Calculated properties

r²SCAN run on rhombohedral double perovskite Ba₂BiO₆Sb(10-11), outermost layer a half layer of Bi, subsurface O, from the bulk band edges finished: electron affinity = 1.14 eV